Calculated properties

[rev-vdW-DF2] Hf(NH2)F3 adsorbate on the Hf/N-terminated HfN(100) facet: nitrogen–hydrogen bond length in the adsorbate = 1.02 angstrom